At the PBEsol level, a B substitutional on As in zinc-blende AlAs (F-43m, #216) (neutral defect with 2 unpaired electrons) (remark: its small supercell probably lowers the symmetry; rough, as its electronic state depends on the k-points) shows a B–Al distance to the 3 nearest Al neighbors of 2.11 angstrom and an interatomic distance r(B–Al) to the 4th closest Al atom of 2.14 angstrom.